Calculations on SrCd2Si2 (I4/mmm) with PBEsol, at 300 K with vibrations yield an atomic volume at 300 K with phonon contributions (PBEsol) of 22.20 Å³/atom.

Calculations on LiBi3O4I2 (Amm2) with r2SCAN+rVV10 yield a cell volume per atom of 20.6 Å³/atom.

With r2SCAN, we obtain for MnFe3Ge2 (Amm2) a cell volume per atom of 12.8 Å³/atom.

With HSE06, we obtain for cubic CoO (Fm-3m) a theoretical band-gap energy of 3.52 eV.